Computed values

* tetragonal Li8Al (I4/mmm), (310) surface: DFT-r2SCAN surface energy σ 0.57 J m⁻²